* monoclinic HgZn2PbSe2Te2 (Cm): PET-OMat-S (machine-learned potential) formation energy -0.37 eV/atom
* tetragonal AgPt8 (I4/mmm): BEEF-vdW formation energy 0.02 eV/atom